germanium on the gallium site with added hydrogen near the interface of a-SiO2 on a-InGaZnO4, distance from interface 1 into the amorphous InGaZnO4: 2.5 Å
functional: DFT-HSE06
remark: one site in one model
net spin magnetic moment in charge state +2: 0.00 Bohr magnetons

Si on C's site near the interface of SiO2 on 4H-SiC(11-20), 3.7 Å into the 4H-SiC from interface 2, at a site bonded to 4 Si
functional: DFT-HSE06
remark: one site in one model; its depth differs with its charge
net spin magnetic moment in charge state +4: 0.00 Bohr magnetons
shortest bond length of the Si atom, to C, charge state +4: 1.859 Å
IAO charge of the Si atom, charge state +4: 0.75 e